PET-OMAD-S (machine-learned potential) predicts that rhombohedral Cs₆OBr₄ (space group R3̄c, No. 167) (-0.8% biaxial strain parallel to (0001)) has a volume of 40.8 Å3/atom.